Computed values

Ni2CuGa in I-4m2 (on the lattice of Ni2CuAl) was studied in BEEF-vdW, where its density of states within about 0.2 eV of the Fermi energy equals 0.563 states/eV per atom, its Fermi velocity averaged over the Fermi surface equals 4.747 10⁵ m/s, its max. atomic spin moment ms equals 0.000 μ_B, its intraband plasma frequency ωp (isotropic average) equals 5.540 eV, its ħω_p,ab equals 5.041 eV and its bare c-axis plasma frequency ωp,c equals 6.423 eV.
Within revTPSS, Ba2ZnAl7 intermetallic in P-4m2 (remark: doubtful) is found to have a density of states within about 0.2 eV of the Fermi energy of 0.304 states/eV per atom.
Within HISS, Ti2VSi2 (titanium vanadium silicide) in P4/mbm (-0.5% uniaxial deformation along [110]) is found to have a density of states within about 0.2 eV of the Fermi energy of 0.303 states/eV per atom, a strain-induced change in total energy of 0.293 meV atom⁻¹ and a uniaxial stress (tension positive) of -1.482 GPa.
HfNbRuZn in I4/mmm was studied in r2SCAN+SOC, where its density of states within about 0.2 eV of the Fermi energy equals 0.693 states/eV per atom.